Calculated properties

Within optB88-vdW, a Te substitutional on S (next to 2 Sn and 1 Ta) in monoclinic Sn3TaS4Se4 (space group P2/m) (1 in 8) is found to have a substitution energy of 0.99 eV.
A neutral Cd monovacancy (site 2 of 6) in triclinic ordered Mg0.125Cd0.75Hg0.125Te (space group P1) (32-atom cell) was studied in DFT (r2SCAN), where its average outward displacement of the defect's nearest neighbors equals -0.223 Å and its maximum atomic displacement in the host lattice equals 0.273 Å.
Within DFT (r2SCAN), a (100) film of CaAu2Si2 (about 11 Å thick) is found to have a workfunction of 4.32 eV.
A sheet of ZrVSe4 (space group P2/m) (2 layers) was studied in HISS, where its density of states within about 0.2 eV of the Fermi energy equals 0.275 states/eV per atom, its spin polarization P close to the Fermi level equals 48.46 % and its maximum local spin moment equals 1.870 Bohr magnetons.
The (110) face of tetragonal Ga2SiS (space group I-42d) (5.9 Å film) was studied in DFT (PBEsol) (remark: doubtful: the gap is so narrow that the bands may be crossed or inverted), where its computed lowest direct band-gap energy E_dir equals 0.135 eV.
In substituting for Zn in MgSc4ZnO8 (space group R3m) (1 in 4) was studied in r2SCAN+rVV10, where its substitution energy equals 1.65 eV.
Within DFT (PBEsol), a Pb substitutional on Si in α-Pt2Si (1 in 8) is found to have a substitution energy of 3.35 eV.
Within r2SCAN+D3(BJ), monoclinic ordered InP0.375Sb0.625 (space group Cm) is found to have a computed electronic gap between occupied and empty levels of 0.000 eV.
An In substitutional on Hg in orthorhombic HgLiCsSe2 (space group Cmme) (1 in 6) was studied in PET-OMat-S (machine-learned potential), where its substitution energy equals 0.08 eV.
Within AM05, a Bi substitutional on Sb (next to 2 Sb and 4 Sn) in orthorhombic SnSb3 (space group Pmm2) (1 in 24) (remark: doubtful: the cells may differ in a second way, such as a distortion that only some of them made, so their differences needn't come from the stated change) is found to have a density of states within about 0.4 eV of the Fermi energy of 0.476 states/eV per atom.
Within MACE-MPA-0 (machine-learned potential), a neutral interstitial H atom in tetragonal NiRh2Ta (space group P4/mmm) (32-atom cell, from the pure elements) is found to have a defect formation energy of 0.02 eV.
Within PET-OMAD-S (machine-learned potential), a neutral Ga antisite on the La site in orthorhombic GaLaSe2 (space group Pmc21) (32-atom cell, from the pure elements) is found to have a defect formation energy of 4.35 eV.
The (11-20) surface of CoAu2AgIn (space group P3m1) (8.7 Å film) was studied in hybrid DFT (HSE06), where its net magnetic moment μ equals 0.41 Bohr magnetons per atom.
A P substitutional on Se (site 4 of 4) in monoclinic Sn3Zn3Cu6S8Se4 (space group Cm) (25% P) was studied in hybrid DFT (HSE06), where its computed largest gap near EF equals 0.696 eV and its computed electronic gap between occupied and empty levels equals 0.000 eV.
Within MACE-MPA-0 (machine-learned potential), tetragonal Ru4MoTi5 (space group P4/mmm) is found to have a lowest q = 0 optical phonon frequency ν_opt (minus sign if imaginary) of 60.52 cm^-1.
Within vdW-DF-cx, the (001) face of monoclinic Pb2RuSrO6 (space group P21/c) (12.4 Å film) (remark: doubtful: it includes the strain energy of another functional's geometry) is found to have a surface energy of 0.86 J m⁻².
Al substituting for V in NbVO5 (space group Pnma) (1 in 4) was studied in DFT (r2SCAN), where its maximum local spin moment equals 0.311 Bohr magnetons.
A Ti substitutional on Sb (next to 6 Te) in trigonal GeSb4STe6 (space group P-3m1) (1 in 16) was studied in rVV10, where its total spin magnetic moment of the cell equals 0.997 Bohr magnetons and its maximum local spin moment equals 0.852 Bohr magnetons.
The (001) face of monoclinic Pd5Pt2 (space group C2/m) (6.1 Å film) was studied in WC, where its density of states within about 0.2 eV of the Fermi energy equals 1.860 states/eV per atom.
A Pb substitutional on Li in cubic TlLiCs2Cl6 (space group Fm-3m) (1 in 4) was studied in hybrid DFT (HSE06) (remark: doubtful: it includes the strain energy of another functional's geometry), where its substitution energy equals 2.11 eV.
Within r2SCAN+D3(BJ)-ATM, monoclinic In2CuSe3Cl (space group Cm) is found to have a computed lowest direct band-gap energy E_dir of 0.511 eV.
monoclinic Ir2Lu5 (space group C2/c) was studied in DFT (r2SCAN), where its density of states within about 0.4 eV of the Fermi energy equals 0.795 states/eV per atom.
Within DFT (PBEsol), cubic Rh2ZrSc (space group Fm-3m) is found to have a density of states within about 0.4 eV of the Fermi energy of 0.759 states/eV per atom.
Within DFT (r2SCAN), monoclinic ZrHfS3 (space group C2/m) is found to have a lattice constant a of 6.258 Å, a lattice constant b of 10.81 Å, a c-axis lattice parameter of 6.316 Å, a D_calc of 6.041 g/cm^3, an average nearest-neighbor distance ⟨dNN⟩ of 2.521 Å and a conventional unit-cell parameter β of 109.7 °.